* Co(iPr-amd) adsorbed on Co/Si-terminated CoSi2(110), iPr-amd: N,N'-diisopropylacetamidinate: rev-vdW-DF2 Bader charge on the adsorbate (net) -0.60 e, adsorption-induced work function shift Δφ for a surface area of 1.62 nm² per adsorbate -1.03 eV, harmonic ν_max of the adsorbate 3118 cm⁻¹
* clean TiO2(110) (rutile), reaction Ti* + NbCl5(g) → [1 Nb in Ti's place, with 1 Cl adsorbed]* + TiCl4(g) at a top Ti atom (originally bonded to 5 O), 1.15 nm² cell: RPBE//r2SCAN+rVV10 (remark: not checked against measurements; sensitive to the slab's thickness) energy of reaction for the conversion -0.36 eV
* clean TiN(100), reaction [C6H5N]H* + Ru(EtCp)(dmpd) → [C6H5N]Ru(EtCp)* + Hdmpd (Ru(EtCp)(dmpd) = (2,4-dimethylpentadienyl)(ethylcyclopentadienyl)ruthenium) at a full inhibitor layer of aniline (bound by aniline → C6H6N* + ½ H2; 4.5 per nm²), less one molecule per cell,, 1.78 nm² cell: r2SCAN+rVV10 (remark: not checked against measurements; from a constrained structure, not a true saddle) apparent activation energy relative to the separated reactants 4.17 eV
* pair of neutral Zn and Hf atoms in vacuum, lowest electronic state found, classical scattering by the repulsive part of the potential, by centre-of-mass energy: scalar-relativistic PBE0 (remark: not checked against measurements) cross section for momentum transfer at an energy of 100 eV 4.34 Å², cross section for momentum transfer at an energy of 300 eV 2.76 Å², cross section for momentum transfer at an energy of 1000 eV 1.59 Å², cross section for momentum transfer at an energy of 3000 eV 0.896 Å²
* cyclo[CH2CH2CHCHCH2CHCHCH](ads) on Cu(111): RPBE//rev-vdW-DF2 (remark: the same calculation in rev-vdW-DF2 missed its lab check) energy of formation from CH4(g) and H2(g) 10.54 eV
* substitutional chlorine impurity (Cl_O) in amorphous In-Ga-Zn-O of composition In:Ga:Zn = 2:3:1, at an O site originally bonded to Ga at 1.88 Å, Ga at 2.02 Å, Zn at 2.12 Å, In at 2.22 Å, Fermi level at the conduction band minimum, against ½Cl2 and ½O2: DD-PBE0 (remark: a learned potential made the glass; not checked against measurements; one site in one model) E^f (q = +1) 3.05 eV, E^f (q = -1) 3.40 eV
* amorphous phase of In-Ga-Zn-O with 3:1:2 cation stoichiometry, O atom (bonded to 2 In and 1 Ga at 1.85 to 2.14 Å), defect-free, quenched sample 1: r2SCAN with semicore states (remark: such values missed their lab check; a learned potential made the glass) C_Q(¹⁷O) 4.86 MHz
* gaseous Mg(OH)(OtBu)⁺, doublet, cation of: (tert-butoxo)(hydroxo)magnesium: ωB97X-D3(BJ) E_ZPE 3.714 eV